Calculated properties

P2Se5 [Fdd2]
functional: DFT-PBEsol
computed smallest valence-to-conduction band gap at the same k-point: 1.800 eV

Pb₂CaSrTeS₃ [#6]
functional: GW (G₀W₀@r²SCAN)
computed E_gap: 2.46 eV

ZnPt₂Cu [#119]
functional: MS2
atomic volume: 13.7 Å³ per atom

ScTlF₆ [#148]
functional: DFT-PBEsol
remark: without LO-TO splitting
ω_max(Γ): 582 cm-1

GaInRb₂S₄ [#10]
functional: optPBE-vdW
remark: doubtful
directionally averaged hole effective mass (harmonic mean): 0.933 m0

Au2HgSnSeTe3 [Cm]
functional: DFT-PBEsol
formation energy per atom: -0.07 eV/atom

Sn₂Ge₅C [#35]
functional: DFT (r2SCAN)
atomic volume: 22.4 Å³ per atom

BaSrLa2Pt8 [Immm]
functional: hybrid DFT (HSE06)
computed E_gap: 0.00 eV

LiSi2Sb3 [Imm2]
functional: DFT (r2SCAN)
computed E_gap: 0.00 eV

ordered Ga₀.₂Al₀.₈P [#44], at the lattice parameters of GaAl₄As₅
functional: N12
computed smallest valence-to-conduction band gap at the same k-point: 2.011 eV

Sn₃Mo₄Sc₄Ge [#107]
functional: DFT (r2SCAN)
average DOS within approximately ±0.4 eV of the Fermi level: 0.715 states/eV per atom

SnHf₂S₃Te₃ [#156]
functional: r²SCAN+rVV10
average DOS within approximately ±0.2 eV of the Fermi level: 0.206 states/eV per atom